Computed values

1. KSbF6 [R-3m]: r²SCAN0 total magnetic moment per atom 0.00 μ_B/atom
2. K3NaO2 [P42/mcm]: hybrid DFT (HSE06) total magnetic moment per atom 0.00 μ_B/atom